| Compound | Symmetry | Case | Method | Remark | Result | experimental value |
|---|---|---|---|---|---|---|
| Hg2STe | P3m1 | on the lattice of Cd2STe | PET-MAD-S 1.6+D3(BJ) (machine-learned potential) | - | wavenumber of the lowest-lying optical phonon at the Brillouin zone centre (negative if imaginary) 20.89 cm⁻¹ | - |
| titanium platinum nickel germanide Ti4Pt3NiGe4 | R3m, #160 | - | LDA | - | calculated direct band gap 1.195 eV | - |
| VS2 | - | sheet, on the lattice of WS2 | PBE | - | mean nearest-neighbor separation 2.366 Å; separation of the outermost nuclei along the surface normal 2.976 Å; ⟨d_NN⟩ (V site, 6-fold coordination) 2.366 Å | - |
| lead metagermanate | R32, #155 | - | PBE | - | formation enthalpy -1.15 eV per atom | - |
| gallium scandium oxide GaSc3O6 | R-3, #148 | - | SevenNet-l3i5 (machine-learned potential) | - | isotropic shear modulus μ (Hill approximation) 70.57 GPa; Young's modulus (Voigt–Reuss–Hill average) 181.6 GPa; stiffness matrix element C11 285.3 GPa; stiffness matrix element C12 130.8 GPa; stiffness matrix element C13 71.64 GPa; stiffness matrix element C33 198.3 GPa | - |
| zinc tin oxide ZnSnO2 | P4mm, #99 | at a pressure of 6 GPa | GLLB-SC | doubtful | direction-averaged hole mass m_h (harmonic mean) 0.579 m₀ | - |
| 4H-carborundum | - | shear strain of +1.2% between the [11-20] and [1-100] directions | PBEsol | - | static ε_r 10.6 | unstrained SiC (4H, P63mc): static permittivity 9.7 (300 K) |
| hafnium tin sulfide HfSnS4 | P3m1, #156 | shear strain of +2.25% between the [1-100] and [11-20] directions | rev-vdW-DF2 | - | m_e* 0.56 m₀ | - |
| Co3Ni2Si10 | R-3m | -0.8% biaxial strain in the (11-20) plane | MACE-MPA-0 (machine-learned potential) | - | ΔE vs. the undeformed cell 1.659 meV per atom; half-trace of the in-plane stress tensor (compression negative) -2.562 GPa | - |
| Hf2CoNi3Si4 | C222 | +0.75% biaxial strain in the (001) plane | PBE | - | lattice constant a 5.333 Å; unit-cell edge length b 9.768 Å; c 5.262 Å; ρ_calc 8.533 g/cm^3; mean nearest-neighbor separation 2.385 Å; minimum first-shell distance around Ni 2.268 Å | - |
| InGaNAs | Pm, #6 | +1% (001) biaxial strain | PBE | - | lattice constant a 6.661 Å; unit-cell edge length b 3.799 Å; c 12.76 Å; ρ_calc 5.719 g/cm^3; mean nearest-neighbor separation 2.194 Å; minimum first-shell distance around In 2.186 Å | - |
| vanadium tin sulfide VSnS4 | P2/m, #10 | uniaxial [001] strain of -1.6% | PBE+D3(BJ) | - | magnetic moment per atom 0.12 Bohr magnetons per atom | - |